Simulation summary

PBEsol predicts that D019 MoRh3 (P63/mmc) has a phonon-limited electrical resistivity at 300 K in the lowest-resistivity direction of 17.27 μΩ-cm, a ρ_max/ρ_min over crystal directions of 1.04, a Ziman resistivity ρ_e-ph at T = 77 K of 2.05 μΩ-cm, a temperature coefficient of the phonon-limited resistivity at 300 K of 0.38 % per K, an electron mean free time in the Drude model at 300 K of 11.4 fs and a plasma frequency (PBEsol) of 4.93 eV.